First-principles data

compound & space group & theory & shortest distance from In to its first shell of neighbours [Å] & longest distance from In to its first shell of neighbours [Å] \\
\hline
ordered In$_{0.2}$Ga$_{0.2}$Al$_{0.6}$Sb & Cm, No. 8 & r2SCAN & 2.799 & 2.827 \\
wolframite-type InVO$_{4}$ & - & r2SCAN & 2.086 & 2.295 \\